CdTl4P4Se (space group R3m), +1.2% uniaxial strain along [1-100]; DFT (r2SCAN); mean transverse strain -0.344 %
RbIrS2 (space group P-3m1); r2SCAN+D3(BJ); electron effective mass 0.45 electron masses
NaYSSe (space group R3m), +4.5% shear, axes [0001] and [1-100]; hybrid DFT (HSE06); calculated band gap 2.87 eV
NpPd2Si2 (space group I4/mmm); DFT-PBEsol (remark: not the ground state); volume 16.5 Å³ per atom